Calculated properties

r²SCAN+rVV10 run on surface-hydroxylated anatase TiO2(001) (4.7 OH_t/nm²), N atom (in C9H24N3Ti; bonded to 2 C and Ti; one of 3 alike) of the adsorbed product of the step O-H* + Ti(NEtMe)4 → O-Ti(NEtMe)3* + HNEtMe, adsorption density 0.78 nm⁻² (remark: the real surface's full reconstruction is left out; the product may have lower forms) finished: shortest N-C bond distance = 1.44 Å, largest bonded N–C distance = 1.46 Å, N-Ti bond distance = 1.88 Å, height relative to the topmost heavy atom of the surface before adsorption = 2.4 Å
ωB97M-V with measured sublimation enthalpies and rev-vdW-DF2's formation energy of the solid run on reaction 7 AlH3(N(CH3)3)(g) + 3 [CuCl]3(g) → Cu9Al4(s) + 3 AlCl3(g) + 7 N(CH3)3(g) + 21/2 H2(g) (remark: this method missed its lab check) finished: heat of reaction at 298 K (ΔH) = -11.47 eV
DD-PBE0 on HSE06 geometries run on bixbyite diindium trioxide, Os_In, charge +1, spin 1, on the In site with 6 O at a mean 2.18 Å, about Ci symmetry, nucleus: In with 6 O at 2.12 to 2.29 Å, 3.35 Å from the atom with the most spin, mean of 2 alike finished: net spin within the atom's Voronoi cell = 0.012 electrons
HSE06 on r²SCAN geometries run on amorphous In-Ga-O with In:Ga = 1:5, Ga atom (bonded to 5 O and 1 H; to 6 O without the defect; 2.07 Å from the defect) at an O vacancy holding two H (charge 0; as two H on metals; the missing O was bonded to 3 Ga; nearest metals Ga at 2.0 Å, Ga at 2.1 Å, Ga at 2.5 Å, Ga at 3.4 Å and In at 3.5 Å) (remark: such values missed their lab check; a learned potential made the glass; the sign means little, as η is near 1) finished: ⁷¹Ga quadrupolar coupling constant C_Q = 10.8 MHz
harmonic transition-state theory on rev-vdW-DF2 run on loss of one H atom from adsorbed CH3CH(CH3)OH to the Rh(111) surface, leaving CH3C(CH3)OH* and H*, at a PF3 precoverage of 3.0 per nm², in-plane cell area 1.01 nm² (remark: this method missed its lab check on clean surfaces' barriers; any barrier to entering the layer is left out; may be too fast, as any rise to the separated fragments isn't counted) finished: log10 of the reactive uptake coefficient at 300 °C, excluding site blocking by the layer = -1.7
r²SCAN on r²SCAN+rVV10 geometries run on clean GaAs(110) surface, surface As atom (bonded to 3 Ga, and to Ga of the adsorbate; 0.2 Å below the adsorbate-free surface's top heavy atom; one of 2 alike) beside reacted GaEt3 (split into C4H10Ga (on As) and C2H5 (on Ga)), adsorption density 0.74 nm⁻² (remark: other products may be lower) finished: initial-state Bader charge of As (no core hole) = -0.77 e, net Bader charge of the core-ionized arsenic atom, core-hole charge included = -0.79 e, range of initial-state As 3d5/2 core-level shifts among like atoms (max − min) = 0.09 eV
ωB97M-V/SMD//B3LYP-D4 with no outer waters run on the aqueous equilibrium [Ce(H2PO4)(H2O)8]³⁺ + H2PO4⁻ ⇌ [Ce(H2PO4)2(H2O)7]²⁺ + H2O, ligand, in any protonation state: phosphate (remark: this method missed its lab check; the method's mean absolute error on like measurements is 9.3 log units) finished: log₁₀ K_bind (25 °C) = 12.7, ΔrG⦵(25 °C) = -72.4 kJ/mol
r²SCAN+rVV10//rev-vdW-DF2 run on reaction Ti(CH3)2Cp2* → Ti(CH3)Cp2* + CH3* on Si-terminated C54-TiSi2(111) precovered with 3.9 N(CH3)2 per nm², in-plane cell area 1.82 nm² (remark: the same calculation in rev-vdW-DF2 missed its lab check on clean surfaces' barriers; the search may have missed a lower arrangement of the layer) finished: energy barrier for the surface reaction from the adsorbed initial state = 0.90 eV, transition-state energy referenced to the vapour-phase reactant = 0.29 eV, coverage-induced shift of the transition-state energy from its clean-surface value, both relative to the gas phase = 0.91 eV
r²SCAN+rVV10 run on EtSH adsorbed on α-cristobalite SiO2(101) with 4.9 NH2 per nm², associative (non-dissociative) adsorption at 0.61 nm⁻² (remark: the surface is metastable, as it has a lower form) finished: smallest interatomic distance between non-bonded adsorbate H and surface O atoms = 2.41 Å
r2SCAN run on fluorine diffusion along the Σ5 (310)[001] symmetric tilt grain boundary in fcc iridium (remark: this method missed its lab check) finished: diffusion activation energy along [001], including any defect formation = 2.35 eV, diffusion activation energy along [1-30], including any defect formation = 1.48 eV, activation energy difference relative to bulk diffusion, along the easiest direction = -1.46 eV, Qgb,min − Q_bulk + E_seg = -3.20 eV
r2SCAN run on ordered Hf0.5Zr0.5O2 [Pc, monoclinic], (Sr_Hf–W_Hf) defect complex, alloy with ordered site occupancies, energetically preferred defect structure taken separately for each charge (remark: the supercell may bias an open shell's anisotropy; not checked against measurements) finished: lowest eigenvalue of the elastic dipole tensor in charge state -1, with the Fermi level at the VBM (positive for lattice expansion) = 9.9 eV, intermediate principal value of the elastic dipole tensor (positive = expansive) for charge state -1, Fermi level at the VBM = 14.3 eV, maximum principal elastic dipole, charge -1, EF − E_VBM = 0 (positive for expansion) = 19.0 eV
RPBE run on one Zn atom adsorbed on bare β-Mo2N-type tetragonal W2N(001), unreacted with the surface (remark: the same calculation in r2SCAN+rVV10 missed its lab check; the surface is metastable, as it has a lower form) finished: adsorption energy relative to the isolated gas-phase atom (positive = exothermic) = 1.08 eV